Simulation summary

Zr3C [R-3m], dilute Sr solute
functional: r²SCAN
strontium heat of solution: 1.48 eV
enthalpy of solution of Sr at saturation: 1.48 eV
Sr impurity relaxation volume Ω_rel: 12.0 Å³